| compound | symmetry | system | method | remark | result |
|---|---|---|---|---|---|
| orthorhombic ordered K₂CuAs₀.₅Sb₀.₅ | Amm2, orthorhombic | neutral arsenic antisite on the copper site (As(Cu)), 32-atom cell, from the pure elements | r2SCAN+D3(BJ)-ATM | doubtful: it includes the strain energy of another functional's geometry | defect formation energy 0.00 eV |
| rhombohedral HgCd₆S₅Se₂ | R3m, rhombohedral | neutral vacant sulfur site (Va(S)) (site 3 of 5), 42-atom cell | DFT-HSE06 | - | calculated widest gap near the Fermi level 1.077 eV; calculated gap between filled and empty levels 1.077 eV |